Simulation summary

Compound & Symmetry & Functional & Result \\
\hline
ZnMnZr2 & P4/mmm, #123 & r²SCAN & V/N 18.7 Å^3/atom \\
Ga2ZnNi4La & R-3m, #166 & r²SCAN & mean Bader effective charge Q_B of La 1.38 e; mean Bader effective charge Q_B of Ni -0.47 e; mean Bader effective charge Q_B of Zn 0.25 e; mean Bader effective charge Q_B of Ga 0.13 e \\
MnGaSe3 & C2/m & r2SCAN+rVV10 & m_e*[010] 2.9 m₀; electron effective mass along an axis tilted 18 degrees from [10−1] 4.1 m₀; electron effective mass along an axis tilted 3 degrees from [101] 11 m₀ \\
NaSCN·2H2O & P-1 & r2SCAN+rVV10 & mean Bader effective charge Q_B of Na 0.89 e; mean Bader effective charge Q_B of C 0.53 e; mean Bader effective charge Q_B of O -1.25 e; mean Bader effective charge Q_B of N -1.43 e; mean Bader effective charge Q_B of H 0.60 e; mean Bader effective charge Q_B of S 0.10 e \\
ZnAgMg2 & P4/mmm, #123 & r²SCAN & interband part of Im ε(ω) at a photon energy of 3 eV 4.3; interband part of Im ε(ω) at a photon energy of 5 eV 1.7 \\
AgSc5 & P4/mmm, #123 & r²SCAN & ε′(633 nm) -0.93; imaginary dielectric function ε_2(633 nm) 14 \\
ZrSrTl2Se4 & P2/m, #10 & r2SCAN+rVV10 shifted to the HSE06 gap & calculated blueshift of the absorption onset from the bandgap 1.08 eV; direct absorption edge (α = 10 μm⁻¹) 2.12 eV; direct absorption coefficient at 589 nm 9.3 per μm; maximum theoretical PV efficiency for a 0.5-micrometer-thick absorber (direct absorption only) 7.0 % \\
CdCs6F8 & R-3, #148 & r2SCAN + spin-orbit coupling & bandgap (r2SCAN, SOC included) 5.66 eV \\